Relaxed structures from a DFT study of these cases:
- a layer of atomic O on the N-terminated ε-TaN(10-11) surface; 4.8 O atoms/nm²
- subsurface interstitial O under the N-terminated ε-TaN(10-11) surface
- inward diffusion of O at the N-terminated ε-TaN(10-11) surface
- outward diffusion of O at the N-terminated ε-TaN(10-11) surface
- the transition state for diffusion of O into the N-terminated ε-TaN(10-11) surface

They can include metastable forms, forms that only their symmetry keeps from distorting, and reference structures, such as a clean host or a free molecule. Many lattices were held, and may come from another functional. Learned potentials proposed many of the starting structures, and made any amorphous part.

A slab (45 N, 4 O and 45 Ta atoms), relaxed in rev-vdW-DF2 with the first 33 atoms held:
94
Lattice="9.488 0 0 -3.4012 8.8574 0 0 0 25.2" pbc="T T F"
N 0.359 2.33 5.5
N 5.551 5.282 5.5
N 1.255 8.235 5.5
Ta 6.535 0.306 6.053
Ta 2.239 3.258 6.053
Ta -2.057 6.211 6.053
Ta 0.359 0.523 6.462
N 7.238 2.316 6.462
Ta 5.551 3.475 6.462
N 2.942 5.268 6.462
Ta 1.254 6.428 6.462
N -1.355 8.221 6.462
Ta 3.671 0.74 6.87
Ta -0.625 3.692 6.87
Ta 4.566 6.645 6.87
N 3.864 2.828 7.423
N -0.433 5.78 7.423
N 4.759 8.732 7.423
N 5.551 0.68 7.949
N 1.254 3.633 7.949
N 6.446 6.585 7.949
Ta 7.431 1.608 8.502
Ta 3.134 4.561 8.502
Ta -1.162 7.513 8.502
N 2.942 0.666 8.91
Ta 1.254 1.825 8.91
N -1.355 3.619 8.91
Ta 6.446 4.778 8.91
N 3.837 6.571 8.91
Ta 2.15 7.73 8.91
Ta 4.566 2.043 9.318
Ta 0.27 4.995 9.318
Ta 5.462 7.948 9.318
N -0.428 1.179 9.882
N 4.757 4.137 9.875
N 0.463 7.083 9.878
N 6.466 1.984 10.352
N 2.147 4.939 10.406
N -2.146 7.884 10.411
Ta 8.319 2.921 10.96
Ta 4.027 5.873 10.955
Ta -0.268 8.821 10.954
Ta 6.459 0.129 11.323
N 3.785 1.999 11.356
Ta 2.121 3.139 11.361
N -0.457 4.928 11.368
Ta -2.144 6.082 11.369
N 4.749 7.865 11.364
Ta 0.269 0.398 11.787
Ta 5.453 3.398 11.768
Ta 1.162 6.295 11.785
N 0.454 2.489 12.34
N 5.653 5.453 12.337
N 1.336 8.334 12.324
O 5.822 1.571 12.606
N 2.145 0.338 12.865
N 7.395 3.333 12.884
N 3.046 6.251 12.863
Ta -0.256 4.237 13.433
Ta 4.928 7.182 13.432
Ta 3.986 1.269 13.454
Ta 3.037 4.45 13.84
Ta -1.24 7.378 13.83
N 9.059 0.306 13.859
Ta 7.403 1.481 13.891
N 4.702 3.304 13.867
N 0.448 6.22 13.852
Ta 1.144 1.707 14.26
Ta 6.341 4.661 14.255
Ta 2.04 7.617 14.257
N 1.339 3.802 14.803
N 6.538 6.756 14.795
N 5.649 0.83 14.874
N 3.03 1.599 15.315
N -1.257 4.548 15.31
N 3.933 7.503 15.311
Ta 4.979 2.604 15.972
Ta 0.675 5.545 15.968
Ta 5.874 8.503 15.964
Ta 8.188 2.703 16.235
Ta 3.873 5.652 16.198
Ta -0.415 8.593 16.199
N 0.438 1.685 16.321
N 5.616 4.639 16.295
N 1.322 7.577 16.309
Ta -2.165 5.97 16.649
Ta 6.431 0.065 16.682
Ta 2.132 3.022 16.656
N 6.574 2.018 17.148
N 2.281 4.971 17.132
N -2.006 7.916 17.126
O 3.742 2.583 17.601
O -0.566 5.527 17.602
O 4.654 8.486 17.602

A slab (45 N, 4 O and 45 Ta atoms), relaxed in rev-vdW-DF2 with the first 33 atoms held:
94
Lattice="9.488 0 0 -3.4012 8.8574 0 0 0 25.2" pbc="T T F"
N 0.359 2.33 5.5
N 5.551 5.282 5.5
N 1.255 8.235 5.5
Ta 6.535 0.306 6.053
Ta 2.239 3.258 6.053
Ta -2.057 6.211 6.053
Ta 0.359 0.523 6.462
N 7.238 2.316 6.462
Ta 5.551 3.475 6.462
N 2.942 5.268 6.462
Ta 1.254 6.428 6.462
N -1.355 8.221 6.462
Ta 3.671 0.74 6.87
Ta -0.625 3.692 6.87
Ta 4.566 6.645 6.87
N 3.864 2.828 7.423
N -0.433 5.78 7.423
N 4.759 8.732 7.423
N 5.551 0.68 7.949
N 1.254 3.633 7.949
N 6.446 6.585 7.949
Ta 7.431 1.608 8.502
Ta 3.134 4.561 8.502
Ta -1.162 7.513 8.502
N 2.942 0.666 8.91
Ta 1.254 1.825 8.91
N -1.355 3.619 8.91
Ta 6.446 4.778 8.91
N 3.837 6.571 8.91
Ta 2.15 7.73 8.91
Ta 4.566 2.043 9.318
Ta 0.27 4.995 9.318
Ta 5.462 7.948 9.318
N -0.429 1.18 9.875
N 4.763 4.129 9.877
N 0.466 7.085 9.875
N 6.45 1.984 10.409
N 2.148 4.934 10.405
N -2.144 7.884 10.402
Ta 4.031 5.865 10.947
Ta -0.262 8.824 10.949
Ta 8.329 2.92 10.955
Ta 6.457 0.186 11.38
N 3.837 1.977 11.368
Ta 2.147 3.126 11.353
N -0.459 4.925 11.37
Ta -2.146 6.075 11.351
N 4.738 7.876 11.359
Ta 0.272 0.394 11.771
Ta 5.464 3.343 11.784
Ta 1.167 6.305 11.774
N 0.465 2.482 12.309
N 5.664 5.427 12.319
N 1.359 8.403 12.319
N 2.153 0.331 12.832
N 3.043 6.236 12.838
N 7.357 3.267 12.876
Ta 4.025 1.272 13.434
Ta -0.256 4.202 13.436
Ta 4.932 7.164 13.399
N 9.033 0.314 13.816
Ta 7.336 1.461 13.807
N 4.722 3.275 13.827
Ta 3.034 4.426 13.807
N 0.446 6.226 13.805
Ta -1.256 7.383 13.797
Ta 1.174 1.689 14.192
Ta 6.362 4.638 14.231
Ta 2.06 7.645 14.225
N 5.641 0.884 14.79
N 1.347 3.766 14.817
N 6.528 6.733 14.756
N 3.008 1.59 15.346
N 3.945 7.489 15.26
N -1.193 4.541 15.389
Ta 0.719 5.652 15.843
Ta 5.847 8.461 15.895
Ta 4.911 2.601 15.981
O 0.351 1.568 16.079
Ta 3.896 5.646 16.127
N 5.576 4.591 16.178
Ta -0.448 8.554 16.165
N 1.344 7.642 16.266
Ta 6.462 0.135 16.63
Ta -2.19 5.946 16.667
Ta 1.96 3.096 16.798
Ta 8.237 3.038 16.857
N 2.261 5.09 17.034
N -2.026 7.89 17.132
N 6.498 2.018 17.199
O 4.693 8.564 17.539
O 3.696 2.724 17.582
N 0.367 3.172 17.89
O 7.599 4.596 17.957

A slab (45 N, 4 O and 45 Ta atoms), relaxed in rev-vdW-DF2 with the first 33 atoms held:
94
Lattice="9.488 0 0 -3.4012 8.8574 0 0 0 25.2" pbc="T T F"
N 0.359 2.33 5.5
N 5.551 5.282 5.5
N 1.255 8.235 5.5
Ta 6.535 0.306 6.053
Ta 2.239 3.258 6.053
Ta -2.057 6.211 6.053
Ta 0.359 0.523 6.462
N 7.238 2.316 6.462
Ta 5.551 3.475 6.462
N 2.942 5.268 6.462
Ta 1.254 6.428 6.462
N -1.355 8.221 6.462
Ta 3.671 0.74 6.87
Ta -0.625 3.692 6.87
Ta 4.566 6.645 6.87
N 3.864 2.828 7.423
N -0.433 5.78 7.423
N 4.759 8.732 7.423
N 5.551 0.68 7.949
N 1.254 3.633 7.949
N 6.446 6.585 7.949
Ta 7.431 1.608 8.502
Ta 3.134 4.561 8.502
Ta -1.162 7.513 8.502
N 2.942 0.666 8.91
Ta 1.254 1.825 8.91
N -1.355 3.619 8.91
Ta 6.446 4.778 8.91
N 3.837 6.571 8.91
Ta 2.15 7.73 8.91
Ta 4.566 2.043 9.318
Ta 0.27 4.995 9.318
Ta 5.462 7.948 9.318
N -0.427 1.173 9.879
N 4.76 4.134 9.871
N 0.466 7.087 9.876
N 6.448 1.977 10.403
N 2.15 4.93 10.405
N -2.145 7.89 10.408
Ta 8.331 2.91 10.941
Ta 4.026 5.872 10.955
Ta -0.264 8.825 10.956
Ta 6.447 0.175 11.372
N 3.837 1.977 11.365
Ta 2.147 3.121 11.355
N -0.452 4.926 11.35
Ta -2.139 6.087 11.358
N 4.728 7.878 11.376
Ta 0.269 0.384 11.791
Ta 5.464 3.352 11.759
Ta 1.174 6.308 11.772
N 0.467 2.465 12.322
N 5.652 5.452 12.299
N 1.363 8.395 12.332
N 7.358 3.273 12.823
N 2.155 0.338 12.857
N 3.037 6.229 12.867
Ta 4.042 1.273 13.424
Ta -0.244 4.204 13.379
Ta 4.904 7.158 13.447
Ta 7.343 1.468 13.813
N 4.748 3.288 13.789
Ta 3.024 4.418 13.821
N 0.434 6.238 13.79
Ta -1.259 7.393 13.805
N 9.018 0.304 13.853
Ta 6.389 4.681 14.158
Ta 1.139 1.684 14.264
Ta 2.039 7.607 14.271
N 5.656 0.837 14.767
N 1.324 3.743 14.78
N 6.543 6.763 14.765
N -1.222 4.563 15.178
N 3.086 1.636 15.294
N 3.922 7.392 15.369
Ta 0.667 5.574 15.837
Ta 5.057 2.685 15.874
Ta 5.834 8.473 15.982
N 5.692 4.673 16.13
N 0.328 1.669 16.272
Ta 8.173 2.811 16.315
Ta 3.78 5.43 16.275
N 1.273 7.667 16.334
Ta -0.506 8.675 16.416
Ta 6.433 0.069 16.638
Ta -2.128 5.863 16.616
Ta 2.145 2.893 16.702
N 6.53 2.012 17.113
N 2.03 4.938 17.128
N -2.115 7.751 17.189
O 3.978 3.46 17.375
O -1.232 4.458 17.636
O 4.629 8.488 17.596
O 2.605 1.268 17.739

A slab (45 N, 4 O and 45 Ta atoms), relaxed in rev-vdW-DF2 with the first 33 atoms held:
94
Lattice="9.488 0 0 -3.4012 8.8574 0 0 0 25.2" pbc="T T F"
N 0.359 2.33 5.5
N 5.551 5.282 5.5
N 1.255 8.235 5.5
Ta 6.535 0.306 6.053
Ta 2.239 3.258 6.053
Ta -2.057 6.211 6.053
Ta 0.359 0.523 6.462
N 7.238 2.316 6.462
Ta 5.551 3.475 6.462
N 2.942 5.268 6.462
Ta 1.254 6.428 6.462
N -1.355 8.221 6.462
Ta 3.671 0.74 6.87
Ta -0.625 3.692 6.87
Ta 4.566 6.645 6.87
N 3.864 2.828 7.423
N -0.433 5.78 7.423
N 4.759 8.732 7.423
N 5.551 0.68 7.949
N 1.254 3.633 7.949
N 6.446 6.585 7.949
Ta 7.431 1.608 8.502
Ta 3.134 4.561 8.502
Ta -1.162 7.513 8.502
N 2.942 0.666 8.91
Ta 1.254 1.825 8.91
N -1.355 3.619 8.91
Ta 6.446 4.778 8.91
N 3.837 6.571 8.91
Ta 2.15 7.73 8.91
Ta 4.566 2.043 9.318
Ta 0.27 4.995 9.318
Ta 5.462 7.948 9.318
N -0.429 1.187 9.88
N 4.767 4.123 9.878
N 0.463 7.08 9.881
N 6.446 1.988 10.403
N 2.148 4.927 10.407
N -2.148 7.88 10.409
Ta 4.029 5.852 10.942
Ta -0.283 8.825 10.947
Ta 8.327 2.923 10.966
Ta 6.429 0.174 11.322
N 4.757 7.871 11.308
N 3.838 1.974 11.365
Ta 2.154 3.127 11.373
N -0.46 4.928 11.387
Ta -2.152 6.076 11.373
Ta 0.277 0.4 11.785
Ta 5.468 3.336 11.799
Ta 1.169 6.289 11.779
N 0.464 2.501 12.335
N 5.656 5.409 12.324
N 1.288 8.405 12.293
N 3.068 6.17 12.796
N 2.148 0.333 12.86
N 7.353 3.302 12.88
O 3.478 8.489 13.281
Ta 4.024 1.281 13.43
Ta 4.994 7.146 13.38
Ta -0.261 4.22 13.466
N 9.111 0.342 13.841
Ta 7.367 1.52 13.873
N 4.751 3.264 13.858
Ta 3.078 4.412 13.859
N 0.396 6.22 13.856
Ta -1.288 7.387 13.859
Ta 1.184 1.741 14.234
Ta 6.351 4.646 14.28
Ta 1.908 7.626 14.267
N 5.581 0.895 14.85
N 6.465 6.734 14.828
N 1.365 3.791 14.851
N 2.75 6.001 15.227
N 3.031 1.582 15.31
N -1.234 4.54 15.361
Ta 5.859 8.586 15.879
Ta 4.968 2.595 15.994
Ta 0.736 5.571 16.039
Ta 8.161 2.651 16.242
Ta -0.501 8.614 16.245
N 0.452 1.661 16.314
N 5.663 4.628 16.427
N 1.238 7.654 16.351
Ta 6.484 0.049 16.553
Ta 2.108 2.939 16.704
Ta 3.83 5.542 16.715
Ta -2.148 5.964 16.672
N 6.586 1.917 17.192
N -2.118 7.902 17.159
O 4.293 7.419 17.259
N 2.167 4.791 17.451
O 3.757 2.48 17.619
O -0.539 5.596 17.624

A slab (45 N, 4 O and 45 Ta atoms), relaxed in rev-vdW-DF2 with the first 33 atoms held:
94
Lattice="9.488 0 0 -3.4012 8.8574 0 0 0 25.2" pbc="T T F"
N 0.359 2.33 5.5
N 5.551 5.282 5.5
N 1.255 8.235 5.5
Ta 6.535 0.306 6.053
Ta 2.239 3.258 6.053
Ta -2.057 6.211 6.053
Ta 0.359 0.523 6.462
N 7.238 2.316 6.462
Ta 5.551 3.475 6.462
N 2.942 5.268 6.462
Ta 1.254 6.428 6.462
N -1.355 8.221 6.462
Ta 3.671 0.74 6.87
Ta -0.625 3.692 6.87
Ta 4.566 6.645 6.87
N 3.864 2.828 7.423
N -0.433 5.78 7.423
N 4.759 8.732 7.423
N 5.551 0.68 7.949
N 1.254 3.633 7.949
N 6.446 6.585 7.949
Ta 7.431 1.608 8.502
Ta 3.134 4.561 8.502
Ta -1.162 7.513 8.502
N 2.942 0.666 8.91
Ta 1.254 1.825 8.91
N -1.355 3.619 8.91
Ta 6.446 4.778 8.91
N 3.837 6.571 8.91
Ta 2.15 7.73 8.91
Ta 4.566 2.043 9.318
Ta 0.27 4.995 9.318
Ta 5.462 7.948 9.318
N -0.431 1.185 9.872
N 4.765 4.126 9.878
N 0.468 7.08 9.88
N 6.444 1.978 10.409
N 2.15 4.931 10.404
N -2.146 7.883 10.404
Ta 4.032 5.862 10.942
Ta -0.264 8.818 10.95
Ta 8.323 2.922 10.956
N 4.736 7.883 11.349
Ta 6.441 0.173 11.359
N 3.841 1.966 11.364
Ta 2.156 3.126 11.363
N -0.462 4.928 11.378
Ta -2.153 6.075 11.362
Ta 0.278 0.409 11.758
Ta 5.461 3.341 11.791
Ta 1.17 6.292 11.782
N 0.46 2.501 12.319
N 5.654 5.43 12.324
N 1.353 8.384 12.332
N 2.156 0.333 12.845
N 3.08 6.233 12.812
N 7.335 3.291 12.866
Ta 4.043 1.264 13.42
Ta -0.274 4.218 13.443
Ta 4.953 7.186 13.364
N 9.041 0.337 13.774
Ta 7.334 1.48 13.808
Ta 3.048 4.393 13.819
N 0.397 6.235 13.82
Ta -1.273 7.382 13.822
N 4.738 3.255 13.853
Ta 1.165 1.724 14.212
Ta 6.318 4.648 14.271
Ta 2.022 7.595 14.253
N 5.644 0.821 14.813
N 1.321 3.752 14.811
N 6.512 6.727 14.768
N 2.551 5.85 15.175
N 3.043 1.57 15.273
N -1.276 4.527 15.337
O 4.117 7.641 15.278
Ta 5.928 8.6 15.83
Ta 4.959 2.582 15.97
Ta 0.646 5.534 16.013
Ta 8.135 2.632 16.203
Ta -0.469 8.613 16.205
N 0.438 1.697 16.287
N 1.221 7.613 16.286
N 5.556 4.687 16.398
Ta -2.213 5.97 16.643
Ta 6.474 0.034 16.672
Ta 2.116 2.954 16.68
Ta 3.728 5.688 16.685
N -2.129 7.94 17.105
N 6.581 1.923 17.206
N 2.129 4.784 17.427
O 3.732 2.44 17.594
O -0.622 5.571 17.62
O 3.694 7.35 17.762

A slab (45 N, 4 O and 45 Ta atoms), relaxed in rev-vdW-DF2 with the first 33 atoms held:
94
Lattice="9.488 0 0 -3.4012 8.8574 0 0 0 25.2" pbc="T T F"
N 0.359 2.33 5.5
N 5.551 5.282 5.5
N 1.255 8.235 5.5
Ta 6.535 0.306 6.053
Ta 2.239 3.258 6.053
Ta -2.057 6.211 6.053
Ta 0.359 0.523 6.462
N 7.238 2.316 6.462
Ta 5.551 3.475 6.462
N 2.942 5.268 6.462
Ta 1.254 6.428 6.462
N -1.355 8.221 6.462
Ta 3.671 0.74 6.87
Ta -0.625 3.692 6.87
Ta 4.566 6.645 6.87
N 3.864 2.828 7.423
N -0.433 5.78 7.423
N 4.759 8.732 7.423
N 5.551 0.68 7.949
N 1.254 3.633 7.949
N 6.446 6.585 7.949
Ta 7.431 1.608 8.502
Ta 3.134 4.561 8.502
Ta -1.162 7.513 8.502
N 2.942 0.666 8.91
Ta 1.254 1.825 8.91
N -1.355 3.619 8.91
Ta 6.446 4.778 8.91
N 3.837 6.571 8.91
Ta 2.15 7.73 8.91
Ta 4.566 2.043 9.318
Ta 0.27 4.995 9.318
Ta 5.462 7.948 9.318
N -0.429 1.184 9.878
N 4.763 4.13 9.88
N 0.465 7.08 9.88
N 6.443 2 10.39
N 2.15 4.928 10.415
N -2.144 7.881 10.405
Ta 8.327 2.92 10.957
Ta 4.027 5.858 10.954
Ta -0.274 8.822 10.953
Ta 6.427 0.185 11.299
N 4.76 7.866 11.311
N 3.845 1.971 11.375
Ta 2.159 3.126 11.38
N -0.46 4.929 11.376
Ta -2.148 6.078 11.365
Ta 0.281 0.397 11.778
Ta 5.462 3.342 11.792
Ta 1.169 6.295 11.785
N 0.464 2.499 12.329
N 5.657 5.419 12.335
N 1.303 8.386 12.302
N 2.158 0.342 12.859
N 7.343 3.31 12.868
N 3.049 6.165 12.88
O 3.488 8.532 13.214
Ta 4.045 1.26 13.442
Ta -0.271 4.218 13.442
Ta 4.963 7.127 13.417
N 9.099 0.353 13.816
N 0.437 6.207 13.845
Ta -1.244 7.381 13.823
Ta 7.359 1.542 13.859
N 4.749 3.257 13.878
Ta 3.057 4.394 13.857
Ta 1.174 1.729 14.242
Ta 6.342 4.64 14.279
Ta 2.019 7.566 14.275
N 1.348 3.805 14.807
N 6.55 6.72 14.774
N 5.611 0.88 14.865
N 3.048 1.576 15.309
N -1.258 4.521 15.349
N 3.991 7.459 15.306
Ta 5.913 8.543 15.83
Ta 4.995 2.576 16.015
Ta 0.664 5.524 15.983
Ta 8.168 2.636 16.244
Ta -0.422 8.589 16.186
N 0.46 1.69 16.294
N 1.29 7.543 16.26
N 5.603 4.657 16.365
Ta 3.877 5.744 16.441
Ta 2.151 3.015 16.665
Ta -2.174 5.978 16.651
Ta 3.068 8.797 16.708
N -2.075 7.948 17.086
N 6.613 1.881 17.212
N 2.221 4.931 17.189
O 3.746 2.528 17.621
O -0.581 5.574 17.616
O 3.726 7.361 17.805
